First-principles data

Ni3PdC (Pm-3m)
functional: HISS
calculated electronic band gap: 0.00 eV

Ti3Hf (#38)
functional: r²SCAN
calculated electronic band gap: 0.00 eV

α-B, at a pressure of 10 GPa
functional: rSCAN
calculated electronic band gap: 1.45 eV
lab value: B (β-rhombohedral, R-3m) at ambient pressure: band gap 1.56 eV

NiHgF6 (#148)
functional: TASK
calculated electronic band gap: 1.71 eV